Simulation summary

According to PBE0-D3(BJ), gaseous [BeI2]2 has a d_min(Be-I), central atom to ligand of 2.198 Å, a r_max(Be–I), central atom to ligand of 2.363 Å, a partial charge on the central Be from IAO population analysis of 1.33 e, a Bader partial charge on the Be centre of 1.60 e and an internuclear distance between the central atoms of 2.902 Å.